DFT-HSE06 run on SiGe3 (R3m), -1.5% biaxial strain in the (0001) plane finished: calculated smallest direct gap = 1.393 eV, energy relative to the unstrained cell = 6.306 meV/atom, mean in-plane stress, positive in tension = -3.119 GPa
BEEF-vdW run on La2InTe (Cmcm) finished: volume = 34.3 Å³ per atom
DFT-HSE06 run on ordered In0.6Al0.4As (I-4m2) finished: calculated smallest direct gap = 1.125 eV
DFT-HSE06 run on V3MoW (Cmcm) finished: calculated band gap = 0.00 eV
DFT-PBEsol run on ScWN3 (Pm) finished: hole mass (harmonic mean over directions) = 0.279 m_e, shear modulus (Hill average) = 53.81 GPa, Young's modulus (Hill average) = 144.7 GPa, Poisson's ratio (Hill average) = 0.345, longitudinal speed of sound in a polycrystal = 5.823 km/s
rVV10 run on InGa3Te3S (P3m1), at a pressure of 1.5 GPa finished: volume = 29.2 Å³ per atom
HSE06+D3(BJ) run on Cd3InAlS6 (R3m) finished: mean electron mass = 0.17 electron masses
DFT-r2SCAN run on ZrSiC2 (Cm) finished: mean electron mass = 0.52 electron masses